Simulation summary

1. Al₅GaSe₆, nanosheet: PBE (remark: doubtful: the cell and its end members may not have kept one structure) energy of mixing from GaSe and AlSe as such sheets -3.226 meV/atom